Simulation summary

P-4m2 phase of GaAlAs2 in which beryllium substitutes for 12.5% of the aluminum atoms (1.4×10²¹ dopants per cm³), ordered alloy, periodic array of neutral dopants, at the undoped r2SCAN lattice, no spin-orbit coupling
functional: LAK on r²SCAN geometries
remark: not checked against measurements
dopant scattering potential for holes (rms matrix element times cell volume, between states 0.78 Å⁻¹ apart and 0.23 eV from the band edge): 33 eV Å³

NH4⁺-assisted Sn–O cleavage by aqueous HF2⁻ in the Sn(OH)3-OSn(OH)3 model of SnO2, 3 further explicit waters, etchant at 1 mol/L, its parts already together, a path on which the metal first binds the new group
functional: r²SCAN-D4/SMD//B3LYP-D4
remark: this method missed its lab check; the change with temperature is unreliable; the metal has fewer neighbors than in many solids, so may react far more easily than its film; the metal may hold too few waters; ωB97M-V's barriers on metals are below measured ones; forms with a further bridge, which can be much lower, were left out
log10 of the Eyring rate per bond in s⁻¹ (80 °C, 1 mol/L of preassociated etchant): 5.0

alpha-quartz silicon(IV) oxide (P3221), B at an interstitial site (B_i), net spin 1 μB at charge 0 and 0 μB at charge -1, in a metastable form at charge 0
functional: DD-r²SCAN
remark: one charge is never the lowest (negative U); such values missed their lab check
vertical emission energy if radiative (electron capture at charge 0): 2.21 eV
vertical photoionization energy (electron release from charge -1): 6.12 eV
vertical emission energy if radiative (hole capture at charge -1): 4.46 eV
vertical photoionization energy (hole release from charge 0): 8.37 eV

the reaction AlH(iPr-amd)* → Al(iPr-amd)* + H* on Al-terminated Ni2Al3(10-11), iPr-amd: N,N'-diisopropylacetamidinate
functional: optB88-vdW//rev-vdW-DF2
remark: this method puts whole depositions too far uphill
reaction energy (each species adsorbed separately): 0.34 eV

TiSi2 (titanium disilicide) (Cmcm), C49 structure, axes a < c < b, in tension along [010], other stresses relaxed
functional: DFT-r2SCAN
stiffness of the softest long-wavelength acoustic wave (at 22.5% tensile strain): 12.6 GPa

Sb on Ta's site in amorphous Ru37Ta37N26, mean over sites
functional: PBEsol on r²SCAN geometries
remark: not checked against measurements; a learned potential made the glass; some hops differ from the host atom's; only 2 sites gave a value; sites were chosen for an easy hop of the host's atom
binding energy to a neighbouring Ta vacancy (positive if they attract): 0.42 eV

amorphous Ga-Zn oxide (Ga:Zn = 5:1), Ga atom (bonded to 4 O; 3.57 Å from the defect) at an O vacancy (charge 0; the missing O was bonded to 3 Ga; nearest metals Ga at 1.5 Å, Ga at 1.6 Å, Ga at 2.2 Å, Ga at 3.1 Å and Zn at 3.5 Å)
functional: DFT-r2SCAN
remark: such values missed their lab check; a learned potential made the glass
quadrupole coupling C_Q of ⁷¹Ga: -16.3 MHz
field-gradient asymmetry η: 0.76

CH on Se's site in free-standing monolayer PdSe2 (pentagonal)
functional: dielectric-dependent range-separated hybrid r²SCAN
remark: such values missed their lab check
transition level above valence band (+1/0): 0.46 eV
transition level below conduction band (+1/0): 2.34 eV
transition level relative to the vacuum level (+1/0): -5.84 eV
transition level above valence band (0/-1): 1.20 eV
transition level below conduction band (0/-1): 1.61 eV
transition level relative to the vacuum level (0/-1): -5.10 eV

2H-aluminium nitride, Se incorporated on the N sublattice (SeN), charge 0, spin 1/2, about Cs symmetry, nucleus: N with 4 Al at 1.85 to 1.90 Å, 3.25 Å from the atom with the most spin
functional: r²SCAN on HSE06 geometries
remark: in a test radical the isotropic part was over 25% off the all-electron value
isotropic ¹⁴N hyperfine coupling a: 33.9 MHz
axial ¹⁴N hyperfine coupling b (A∥ = a + 2b): 2.18 MHz

crystalline MgO (Fm-3m), etch reaction MgO(s) + 2 iPrOH(g) → Mg(OiPr)2(g) + H2O(g)
functional: RPBE//r²SCAN+rVV10
remark: only r2SCAN+rVV10 has a lab check's verdict
overall reaction energy per atom removed: 2.37 eV

amorphous 1:3:2 indium-gallium-zinc oxide, Zn atom (bonded to 4 O; 3.89 Å from the defect) at interstitial H (charge -1; as H on metal; nearest metals Zn at 1.6 Å, Ga at 1.9 Å, Ga at 2.7 Å, Zn at 2.7 Å and Zn at 3.6 Å)
functional: LAK on r²SCAN geometries
remark: such values missed their lab check; a learned potential made the glass; usually not the lowest form at this charge
quadrupole coupling C_Q of ⁶⁷Zn: -22.3 MHz

the reaction MoOF4* → MoF4* + O* on Mo(110) precovered with 10.7 F per nm², 1.12 nm² cell
functional: harmonic transition-state theory on RPBE//rev-vdW-DF2
remark: the layer rearranges into a higher form than its reference, and a lower one may exist; an adsorbed state may be short-lived; the layer has a lower arrangement that the search missed; the barrier may be far too high, as the top wasn't joined to the reactant; no saddle, as the path falls straight to the products; may be too fast, as any rise to the separated fragments isn't counted
log10 of the forward rate constant in s⁻¹ (200 °C): 7.2
log10 of the forward rate constant in s⁻¹ (300 °C): 8.2
log10 of the forward rate constant in s⁻¹ (400 °C): 8.9

Ta transport along the (10-13)/[1-210] symmetric tilt grain boundary in hexagonal close-packed Ru
functional: DFT-PBEsol
remark: the same calculation in r2SCAN missed its lab check
segregation energy from its most stable site in bulk Ru (negative if bound): -0.61 eV

monoclinic hafnium(IV) oxide, Zr incorporated on the Hf sublattice next to Cu at an interstitial site (Zr_Hf–Cu_i), in its lowest form at each charge
functional: DD-r²SCAN
remark: not checked against measurements
lowest principal value of the elastic dipole (positive if it expands the crystal) (charge -1, Fermi level at the valence band top): 8.7 eV
middle principal value of the elastic dipole (positive if it expands the crystal) (charge -1, Fermi level at the valence band top): 13.8 eV
highest principal value of the elastic dipole (positive if it expands the crystal) (charge -1, Fermi level at the valence band top): 22.3 eV

monoclinic (P21/c) ZrO2 with Al on 6.25% of the cation sites and Cl on 3.12% of the anion sites, stress-free, one quasi-random Zr30Al2O62Cl2 cell
functional: DFT-r2SCAN
remark: not checked against measurements
mean optical permittivity: 4.77

CH4 adsorbed at the bare (110) facet of InAs, coverage 0.64 per nm², intact
functional: RPBE-D3//r²SCAN+rVV10
remark: the same calculation in r2SCAN+rVV10 missed its lab check
adsorption energy (negative if bound): -0.15 eV

adsorbate-free RuAl(110), ordered monolayer of the phosphonic acid C6H7O3P (R-PO(OH)2 → RPO3* + H2, R = phenyl), 3.19 molecules per nm², 2 per cell
functional: optB88-vdW on rev-vdW-DF2 geometries
remark: not checked against measurements; r2SCAN+rVV10's magnetism here may be an artefact; noisy by about 0.05 eV
work function of the uncoated surface: 4.92 eV

polar Pca2_1 HfO2(111) slab between the (0001) faces of two ruthenium electrodes shorted together, 6 cation planes thick, hcp Ru strained to fit the film, abrupt single-domain model, polarization counted from cubic fluorite, with 1 O removed for each outermost cation at its top interface, polarized away from the top interface
functional: LDA on r²SCAN+rVV10 geometries
remark: not checked against measurements; includes any change in the interface's reconstruction
energy change from the stoichiometric interface (relative to O2 at 0 K, uncorrected): 4.35 eV per O removed

wurtzite gallium mononitride, Li incorporated on the Ga sublattice next to S incorporated on the N sublattice (LiGa–SN), charge -1
functional: DFT-r2SCAN
Bader charge of N (mean over 3 atoms 2.4 Å from the defect's centre): -1.65 e
Bader charge of Ga (mean over 2 atoms 2.8 Å from the defect's centre): 1.54 e
Bader charge of Ga (one atom 2.9 Å from the defect's centre): 1.55 e
Bader charge of Ga (one atom 3.0 Å from the defect's centre): 1.62 e
Bader charge of Ga (mean over 3 atoms 3.2 Å from the defect's centre): 1.61 e
Bader charge of Ga (mean over 2 atoms 3.6 Å from the defect's centre): 1.61 e

an In vacancy with added 2 H near the interface of amorphous HfO2 on amorphous In2O3, 0.8 Å into the amorphous In2O3 from interface 1
functional: DFT-r2SCAN
remark: one site in one model; not checked against measurements
binding energy (positive if bound) relative to 2 free H atoms (charge -1 before and after): 9.44 eV
binding energy (positive if bound) relative to 2 free H atoms (Fermi level at mid-gap of amorphous In2O3): 9.36 eV
binding energy (positive if bound) relative to 2 free H atoms (Fermi level at the CBM of amorphous In2O3): 8.36 eV

single-layer WS2 with an amorphous HfO2 overlayer, O atom (bonded to 2 Hf at 1.89 to 2.07 Å with an angle of 144°; 0.0 Å from the defect's centre; 2.0 Å into the amorphous HfO2 from the interface) at an O dangling bond (backed by one Hf) (charge -1; 2.0 Å into the amorphous HfO2 from the interface) in a stack
functional: PBEsol ΔSCF on HSE06+D3(BJ) geometries
remark: atoms' shifts narrowly missed their lab check; one small model of the interface
core-level O 1s binding-energy shift (relative to the same atom without the defect): -1.37 eV
initial-state part of the O 1s shift (relative to the same atom without the defect): -0.71 eV
final-state (screening) part of the O 1s shift (relative to the same atom without the defect): -0.66 eV

clean Si(111) 2×2 adatom reconstruction, band of the Si-B stretch of BH2 bonded to Si (one mode per cell) at the reacting site after the step BH3(g) → BH2* + H* (at an adatom and the nearest rest atom (bare Si and bare Si)), 1.5 nm² cell
functional: r²SCAN+rVV10
remark: the product may have lower forms
harmonic wavenumber: 655 cm-1
harmonic wavenumber with D in place of H: 612 cm-1

hydroxylated m-ZrO2(001) surface with 7.5 nm⁻² of bridging OH, reaction O-H* + O-Zr(C5H5)(NMe2)2* → (O)2Zr(C5H5)(NMe2)* + HNMe2 (later ligand exchange; following O-H* + ZrCp(NMe2)3 → O-Zr(C5H5)(NMe2)2* + HNMe2; the grafted Zr is bonded to two O and one OH of the surface), 1.07 nm² cell
functional: r²SCAN+rVV10
highest occupied level of the slab (before the step, relative to vacuum): -5.28 eV
lowest unoccupied level of the slab (before the step, relative to vacuum): -2.23 eV
highest occupied level of the slab (after the step, with any gaseous product gone, relative to vacuum): -5.36 eV
lowest unoccupied level of the slab (after the step, with any gaseous product gone, relative to vacuum): -2.21 eV

HfO2/SiO2 dielectric stack on the (001) surface of Si0.75Ge0.25 constrained in plane to the Si lattice constant, Si atom (bonded to 1 O at 1.64 Å, 1 P at 2.33 Å and 2 Si at 2.33 to 2.35 Å; bonded to the added P; 0.7 Å into the Si0.75Ge0.25 from the Si0.75Ge0.25/SiO2 interface at the channel's lower face) at a Si dangling bond (backed by two Ge and one Si) with P in place of the Si (charge 0; 0.5 Å into the Si0.75Ge0.25 from the Si0.75Ge0.25/SiO2 interface at the channel's lower face) in a stack
functional: PBEsol ΔSCF on HSE06 geometries
remark: atoms' shifts narrowly missed their lab check; one small model of the interface; the alloy is an ordered stand-in; the frozen core made Si's shifts 12% too large in test molecules
core-level Si 2p binding-energy shift (relative to the mean line inside the Si0.75Ge0.25 without the defect): 0.97 eV
initial-state part of the Si 2p shift (relative to the mean line inside the Si0.75Ge0.25 without the defect): 0.60 eV
final-state (screening) part of the Si 2p shift (relative to the mean line inside the Si0.75Ge0.25 without the defect): 0.37 eV